Computed values

According to DFT (LDA), a neutral vacant Se site (Va_Se) (site 1 of 3) in trigonal Mo₃Se₃Te₅V (P3m1) (36-atom supercell, referenced to the pure elements) (remark: doubtful: it includes the strain energy of another functional's geometry) has an E_f of 1.36 eV.